Computed values

[DFT-r2SCAN] RhAl (rhodium aluminide) (Pm-3m), yttrium impurity atoms dissolved, rich limits set by the pure elements or spontaneous vacancies, ignoring other compounds (remark: this method missed its lab check; this route is in doubt): equilibrium activation energy of diffusion by Al vacancies, from its most stable site (Rh-rich) = 1.92 eV, equilibrium activation energy of diffusion by Al vacancies, from its most stable site (Al-rich) = 3.70 eV
[r2SCAN on r2SCAN+rVV10 geometries] α-cristobalite SiO2(101) with 2.4 OSiMe3 and 2.4 OH per nm², surface O atom (bonded to H and Si, and to In of the adsorbate; 3.4 Å below the adsorbate-free surface's top heavy atom) beside intact adsorbed InCl3, coverage 0.61 per nm² (remark: one of several forms of this termination): Bader charge of O (ground state) = -1.46 e, Bader charge of O (with the core hole, counting its charge) = -0.95 e
[LAK] F interstitial in an amorphous Ta2O5 stack sandwiched between TiN(001) electrodes, with 5.2 more O atoms per nm², 2.0 Å from the electrode's outer plane at interface 1, 8.6×10¹³ per cm² (remark: one site in one model): number of Bader electrons that the electrode gains from the defect = -0.48, Bader charge of the F atom = -0.68 e
[binary-encounter-Bethe (BEB) theory on G0W0 levels//ωB97X-D3(BJ)] gaseous EtCOMe, name: 2-butanone (remark: not checked against measurements): electron energy at the peak of the ionization cross section = 79 eV
[harmonic transition-state theory on r2SCAN+rVV10//rev-vdW-DF2] reaction Cu(P(CH3)3)(acac)* → Cu(acac)* + P(CH3)3* on Al/Cu-terminated η2-CuAl(001) (axes b < c < a), acac: acetylacetonate (remark: the same calculation in rev-vdW-DF2 missed its lab check on barriers): log10 of the forward rate constant in s⁻¹ (200 °C) = 4.2, log10 of the forward rate constant in s⁻¹ (300 °C) = 5.6, log10 of the forward rate constant in s⁻¹ (400 °C) = 6.6, log10 of the backward rate constant in s⁻¹ (300 °C, per site at unit coverages) = 5.0, log10 of the reaction probability per collision from the gas (300 °C) = 0.0
[harmonic transition-state theory on optB88-vdW//rev-vdW-DF2] splitting of surface-bound MoF5 into adsorbed MoF4 and one fluorine adatom on the silicon-terminated (112) face of tetragonal MoSi2 precovered with 19.4 molybdenum atoms per square nanometer, 1.24 nm² cell (remark: the same calculation in rev-vdW-DF2 missed its lab check on clean surfaces' barriers; the surface itself rearranges; an adsorbed state may be short-lived; it may split as it lands; the barrier may be far too high, as the top wasn't joined to the reactant; no saddle, as the path falls straight to the products; may be too fast, as any rise to the separated fragments isn't counted; further bonds break past the saddle): log10 of the forward rate constant in s⁻¹ (200 °C) = 8.0, log10 of the forward rate constant in s⁻¹ (300 °C) = 9.0, log10 of the forward rate constant in s⁻¹ (400 °C) = 9.6
[LAK + Landauer transport] RuAl (CsCl structure) Σ3 (111)[1-10] STGB containing Ag substituted for Ru, 3.24 solute atoms per nm² (remark: the same calculation in r2SCAN missed its lab check on pure metals' clean boundaries; the solute hardly binds there; the solute's site lies off the boundary plane; may not be converged): specific resistance added to the clean boundary's = 0.22 fΩ m², specific resistance = 1.75 fΩ m², mean electron reflection probability = 70.8 %, Landauer conductance per area = 0.4049 ×10¹⁵ S/m²
[DFT-HSE06] cubic diamond (carbon), nitrogen-vacancy (NV) center (N_C–Vac_C), in the lowest form on its migration path (remark: a rival form or path lies close; the same calculation in r2SCAN missed its lab check): lowest principal value of the elastic dipole (positive if it expands the crystal) (charge -1, Fermi level at the valence band top) = -4.4 eV, middle principal value of the elastic dipole (positive if it expands the crystal) (charge -1, Fermi level at the valence band top) = -4.4 eV, highest principal value of the elastic dipole (positive if it expands the crystal) (charge -1, Fermi level at the valence band top) = 8.2 eV
[DFT-r2SCAN] antipolar o-Hf0.25Zr0.75O2 (Pbca) with 3.12% Ca cation substitution compensated by 1.56% vacancies on the O sublattice, stress-free, one quasi-random Zr24Hf7CaO63 cell (remark: not checked against measurements): theoretical band gap (counting any defect levels) = 4.2 eV
[r2SCAN+rVV10] stibnite Sb2S3 (Pnma), vanadium (V, which isn't a vacancy) on Sb's site, on the 4c site with 5 S neighbours at a mean 2.70 Å: local moment on the V atom (charge +1, in its PAW sphere) = 1.21 μB, local moment on the V atom (charge 0, in its PAW sphere) = 1.89 μB, local moment on the V atom (charge -1, in its PAW sphere) = 2.52 μB, local moment on the V atom (charge -3, in its PAW sphere) = 2.44 μB, local moment on the V atom (charge -4, in its PAW sphere) = 1.88 μB
[ωB97M-V/SMD//B3LYP-D4] first transition state in the aqueous oxidation of the Si-H bond of Si(SiH3)2F-H (a cluster model of silicon) by H2O2 with HCl, 3 further explicit waters, etchant at 1 mol/L, its parts already together, multistep oxidation; at this point: Si-O forms and H transfer: Si-H Wiberg bond order (bond to the leaving group) = 0.90, intrinsic atomic orbital charge on the central Si = 0.74 e, intrinsic atomic orbital charge on the leaving H = -0.16 e, Si-O Wiberg bond order (forming bond) = 0.32
[rev-vdW-DF2] atomic H adsorbed on Ir(111) precovered with 5.8 N per nm², 1.03 nm² cell (remark: this method missed its lab check on clean surfaces): formation energy (against H2(g)) = -0.46 eV, change in adsorption energy from the clean surface (positive if weaker) = 0.04 eV
[DFT-HSE06] nitrogen substituting for oxygen in amorphous indium gallium oxide with In:Ga = 1:5, mean over 6 sites with 3 Ga around the replaced O (remark: a learned potential made the glass; not checked against measurements, and a related check on crystals missed): reaction energy of filling the O vacancy (negative if favourable) (from ½N2, charge 0 when empty and -1 when filled, Fermi level at the conduction band minimum) = -0.58 eV
[harmonic transition-state theory on r2SCAN+rVV10//rev-vdW-DF2] reaction Ru(EtCp)(dmpd)* → Ru(CH3C(CH)CHC(CH2)CH3)(EtCp)* + H* on Ru(10-15) precovered with 1.2 dmpd per nm², 1.69 nm² cell, dmpd: 2,4-dimethylpentadienyl (remark: the same calculation in rev-vdW-DF2 missed its lab check on clean surfaces' barriers; may be too fast, as any rise to the separated fragments isn't counted): log10 of the forward rate constant in s⁻¹ (200 °C) = 11.8, log10 of the forward rate constant in s⁻¹ (300 °C) = 12.1, log10 of the forward rate constant in s⁻¹ (400 °C) = 12.4, log10 of the reaction probability per collision from the gas (300 °C, if the layer doesn't block it) = 0.0
[DFT-r2SCAN] Hf0.5Zr0.5O2:Ti (Pca2₁, Ti on 12.5% of cation sites), (001) film at -2% biaxial strain, one quasi-random Hf14Zr14Ti4O64 cell, uniform polarization reversal through the tetragonal structure (remark: the same calculation in r2SCAN+rVV10 missed its lab check; real films switch at far lower fields): intrinsic coercive field from the path's steepest slope (forward) = 15.4 MV/cm, intrinsic coercive field from the path's steepest slope (backward) = 15.2 MV/cm
[LAK with a full core hole on r2SCAN geometries] amorphous In-Ga-Zn oxide (In:Ga:Zn = 2:1:3), O atom (neighbours Zn at 1.92 Å (which has 4 O), Zn at 2.01 Å (5 O), In at 2.03 Å (6 O), In at 2.54 Å (5 O)), defect-free, quenched sample 4, 1 eV broadening, energy scale calibrated to ZnO's measured peak (remark: not checked against measurements; a learned potential made the glass): peak cross-section of the O K-edge absorption (1st of 3 peaks) = 0.93 Mb, peak cross-section of the O K-edge absorption (2nd of 3 peaks) = 0.81 Mb, peak cross-section of the O K-edge absorption (3rd of 3 peaks) = 0.48 Mb